Calculated properties

We ran r²SCAN on the Mg-Pd-Zn compound Mg$_{3}$Pd$_{2}$Zn$_{3}$ [Cmcm] and found that its colour CIELAB (L*) is 87, its colour CIELAB (a*) is 6, its colour CIELAB (b*) is 8 and its colour CIELAB (C*) is 10.
We ran r2SCAN+rVV10 on C6H8CuN10O2 [P21/c] and found that its mean Bader charge (Cu) is 1.24 e, its mean Bader charge (C) is 1.01 e, its mean Bader charge (O) is -1.21 e, its mean Bader charge (N) is -0.64 e and its mean Bader charge (H) is 0.19 e.
When the Y-Rh-Pd-Ga compound Y$_{2}$Rh$_{3}$PdGa$_{4}$ [P$\bar{4}$m2] is calculated with r²SCAN, the mean Bader charge (Y) is 1.82 e, the mean Bader charge (Rh) is -1.19 e, the mean Bader charge (Pd) is -0.79 e and the mean Bader charge (Ga) is 0.18 e.
We ran r2SCAN+U on NaSc2UO6 [R3] and found that its net moment is 0.1 μB per atom.
When C$_{22}$H$_{18}$ [P$\bar{1}$] is calculated with r2SCAN+rVV10, the nearest neighbours (C–H) is 1.08 Å and the nearest neighbours (C–C) is 1.39 Å.
When C$_{4}$H$_{7}$ClN$_{2}$Na$_{2}$O$_{4}$S [Imma] is calculated with r2SCAN+rVV10, the distance to the next valence band is 0.37 eV.
We ran r²SCAN on the La-Ni-Al compound LaNi$_{4}$Al$_{6}$ [P$\bar{6}$m2] and found that its elastic constant (C11) is 204 GPa, its elastic constant (C12) is 91.3 GPa, its elastic constant (C13) is 82.2 GPa, its elastic constant (C33) is 215 GPa and its elastic constant (C44) is 73.4 GPa.
We ran r²SCAN on the Zr-V-Ru compound ZrVRu$_{2}$ [Fm$\bar{3}$m] and found that its electrons per atom (filled shells, Zr 4d) is 3.0, its band centre from the Fermi level (filled shells, Zr 4d) is -3.24 eV, its electrons per atom (filled shells, V 3d) is 3.7, its band centre from the Fermi level (filled shells, V 3d) is -2.30 eV, its electrons per atom (filled shells, Ru 4d) is 7.4 and its band centre from the Fermi level (filled shells, Ru 4d) is -2.97 eV.